Simulation summary

AgAl3As2S2 (Pmc21); hybrid DFT (HSE06); theoretical min. direct gap 2.44 eV
RbAlTe2 (I4/mcm); DFT (r2SCAN); bulk modulus B 20 GPa